First-principles data

r2SCAN predicts that TiNb₃V₈ (P3m1, No. 156) has a phonon energy below which half of the resistivity at 77 K lies of 18 meV.
r2SCAN gives Sr₃C₃Te (P-6m2, No. 187) (remark: signs depend on the cell's orientation) a Pockels coefficient (r22) of 2.54 pm/V.
HSE06 + SOC predicts that conduction-band electrons in Ag₂HgSiSe₃S (Cm, No. 8) has a highest power factor over relaxation time (300 K) of 2.6 ×10¹⁰ W/(m K² s), a highest power factor over relaxation time (600 K) of 11 ×10¹⁰ W/(m K² s) and a highest power factor over relaxation time (900 K) of 24 ×10¹⁰ W/(m K² s).
r2SCAN+rVV10 and r2SCAN predicts that K3SbSe4 (R3c) has a strongest infrared line of 157 cm-1, a strongest infrared line's intensity of 255 km/mol, a total infrared intensity of 877 km/mol and a highest polar longitudinal frequency of 261 cm-1.
r2SCAN+U predicts that SrLaMnTaO₆ (Pc, No. 7) (at 600 K) has a frequency below which heat is carried (50%) of 48 cm-1 and a frequency below which heat is carried (90%) of 160 cm-1.
r2SCAN predicts that ZnTe (F-43m) has a band edge's slope at 300 K (valence edge at a fixed lattice) of 0.14 meV/K, a band edge's zero point shift (valence edge at a fixed lattice) of 21 meV and a band edge's shift at 300 K (valence edge at a fixed lattice) of 54 meV.
r2SCAN+rVV10 gives BaSiP₂ (C2/c, No. 15) a rms displacement at 298 K (P, a) of 0.105 Å, a rms displacement at 298 K (P, b) of 0.105 Å and a rms displacement at 298 K (P, c) of 0.093 Å.
r2SCAN gives BiRuO₄ (Pc, No. 7) (at 300 K) a frequency below which heat is carried in 100 nm grains (50%) of 71 cm-1 and a frequency below which heat is carried in 100 nm grains (90%) of 290 cm-1.
HSE06 + SOC predicts that holes in Ba(OCN)I (Pnma, No. 62) has a highest power factor over relaxation time (300 K) of 7.3 ×10¹⁰ W/(m K² s), a highest power factor over relaxation time (600 K) of 11 ×10¹⁰ W/(m K² s) and a highest power factor over relaxation time (900 K) of 12 ×10¹⁰ W/(m K² s).
HSE06 predicts that Ba₂LaSbO₆ (R-3, No. 148) has an electronic permittivity of 3.84, a refractive index of 1.96, a birefringence of 0.018, a reflectance below the gap of 0.105 and an electronic polarisability of 18.7 Å³ per formula unit.
r2SCAN + SOC gives holes in Al5O3N3 (Pmm2) a Seebeck coefficient at 600 K (doping 1e+18 per cm³) of 758 μV/K, a Seebeck coefficient at 600 K (doping 1e+19 per cm³) of 560 μV/K, a Seebeck coefficient at 600 K (doping 1e+20 per cm³) of 360 μV/K and a Seebeck coefficient at 600 K (doping 1e+21 per cm³) of 153 μV/K.
r2SCAN gives Ni₂Ga₃ (P-3m1, No. 164) a superconducting temperature at other mu star (0.10) of 0.00 K and a superconducting temperature at other mu star (0.16) of 0.00 K.
HSE06 + SOC gives YP7 (P21/c) a undoped carriers of each sign (600 K) of 3.3e+15 per cm³ and a undoped carriers of each sign (900 K) of 2.4e+17 per cm³.
HSE06 + SOC gives arsenopyrite-type RuSbTe a undoped conductivity over relaxation time (600 K) of 0.00037 ×10¹⁸ per Ω m s and a undoped conductivity over relaxation time (900 K) of 0.021 ×10¹⁸ per Ω m s.
r2SCAN+U gives Ba3Mn2HfO9 (P63/mmc) (at 300 K) a frequency below which heat is carried (50%) of 58 cm-1 and a frequency below which heat is carried (90%) of 231 cm-1.
r2SCAN predicts that Mg₂CdZnO₄ (I-42m, No. 121) has an electron Frohlich coupling of 1.01, an electron polaron binding of 72 meV, an electron polaron mass of 0.34 m_e, a hole Frohlich coupling of 2.63, a hole polaron binding of 194 meV and a hole polaron mass of 4.0 m_e.
r2SCAN + SOC gives conduction-band electrons in YBi₃V₄O₁₆ (C222, No. 21) a highest power factor over relaxation time (300 K) of 14 ×10¹⁰ W/(m K² s), a highest power factor over relaxation time (600 K) of 22 ×10¹⁰ W/(m K² s) and a highest power factor over relaxation time (900 K) of 27 ×10¹⁰ W/(m K² s).
r2SCAN+U predicts that V₂(PO₄)₃ (P-1, No. 2) (remark: without LO-TO splitting) has a top optical phonon of 1210 cm-1.
r2SCAN predicts that RbNdO2 (R-3m) (at 300 K) has a frequency below which heat is carried in 100 nm grains (50%) of 90 cm-1 and a frequency below which heat is carried in 100 nm grains (90%) of 180 cm-1.
HSE06 + SOC predicts that holes in SbO(AsO4) (C2/c) has a Seebeck coefficient at 300 K (doping 1e+18 per cm³) of 731 μV/K, a Seebeck coefficient at 300 K (doping 1e+19 per cm³) of 533 μV/K, a Seebeck coefficient at 300 K (doping 1e+20 per cm³) of 338 μV/K and a Seebeck coefficient at 300 K (doping 1e+21 per cm³) of 154 μV/K.
r2SCAN + SOC gives holes in lutetium scandium oxide (Pnma, No. 62) a Seebeck coefficient at 900 K (doping 1e+18 per cm³) of 861 μV/K, a Seebeck coefficient at 900 K (doping 1e+19 per cm³) of 663 μV/K, a Seebeck coefficient at 900 K (doping 1e+20 per cm³) of 464 μV/K and a Seebeck coefficient at 900 K (doping 1e+21 per cm³) of 267 μV/K.
r2SCAN gives LaGaOSe₂ (Pca2₁, No. 29) (at 600 K) a median speed (heat carriers along the worst direction) of 1.5 km/s and a median lifetime (heat carriers along the worst direction) of 13 ps.
r2SCAN+U predicts that huntite-type terbium ferroborate (remark: without LO-TO splitting) has a top optical phonon of 1294 cm-1.
r2SCAN predicts that Ba₂BiAlO₆ (Fm-3m, No. 225) has a mean phonon frequency of 289 cm-1, a Debye temperature of the mean phonon frequency of 554 K, a widest phonon gap of 26 cm-1, a zero point energy of 53.7 meV/atom and an isochoric specific heat at 298 K of 0.342 J/(g K).